[GAM] magnesium iodide (space group P3m1), 2D slab, thickness of 2 layers: ionization potential = 6.3 eV
[GGA-PBEsol] FeCo3Ga4 intermetallic (space group P4/mmm): theoretical energy gap = 0.0 eV
[r²SCAN+D3(BJ)] silica (space group C2/m), oxygen-site arsenic (site 8 of 8), 1-in-24 replacement: net spin magnetisation per cell = 1 μ_B, maximum atom-resolved spin moment = 0.412 μ_B
[r2SCAN meta-GGA] barium chromate (001) surface (space group Cmcm), film thickness 11.9 Å: surface energy per unit area = 0.3 J/m2
[r2SCAN meta-GGA] MgScIrPt intermetallic (space group P4mm), magnesium-site zinc, 1-in-8 replacement: density of states N(E) averaged over approximately EF ± 0.4 eV = 0.238 states/eV per atom
[HISS] Cd5 S3 Te2 (100) surface (space group Imm2), film thickness 8.6 Å: electron affinity χ = 3.7 eV
[r2SCAN meta-GGA] Hg2 Mg4 S1 Se5 (space group Cm): volume per atom = 27 A^3/atom
[GGA-PBEsol] Ra2CaWO6 (space group Fm-3m), (110) surface, 12.0 Å film (remark: doubtful: the cell isn't fully relaxed): surface energy per unit area = 1.0 J/m2
[r2SCAN meta-GGA] barium silver antimonide BaAg4Sb2 (space group P42/mnm), (100) facet, film thickness 12.7 Å: electron work function = 4.2 eV
[HSE06 hybrid DFT] chalcopyrite silver gallium selenide (space group I-42d), selenium-site chlorine, 1-in-16 replacement: theoretical width of the largest electronic gap close to EF = 1.247 eV, theoretical energy of the lowest unoccupied state relative to the highest occupied state = 0.000 eV [expt.: undoped AgGaSe2 (chalcopyrite, I-42d): band gap 1.83 eV (300 K)]
[HISS] Mo1 S2 Se2 Ta1 (space group P3m1), selenium-site antimony (site 1 of 4), 1-in-12 replacement: density of states N(E) averaged over approximately EF ± 0.4 eV = 0.409 states/eV per atom
[GGA-PBEsol] Au4ZnGe (space group Fddd): density of states N(E) averaged over approximately EF ± 0.4 eV = 0.368 states/eV per atom
[vdW-DF3-opt2] Ti6N2O (space group P-31m), (10-10) surface, 17.8 Å film: density of states N(E) averaged over approximately EF ± 0.2 eV = 0.830 states/eV per atom
[HSE03] YScFe2CGe2 (space group Cm), (010) surface, 3.9 Å film (remark: doubtful: it includes the strain energy of another functional's geometry): surface energy per unit area = 2.0 J/m2
[GGA-PBEsol] SrCrO4 (space group Imma): electron effective mass m* = 2.20 m_e
[r2SCAN meta-GGA] Ag1 Ce1 Cu1 K2 S4 (space group Cm): density = 4.030 g/cm3, avg. NN distance rNN = 2.631 Å, a = 14.90 Å, cell length b = 4.020 Å, unit-cell parameter c = 7.621 Å, ∠(a, c) of the conventional cell = 110.7 degrees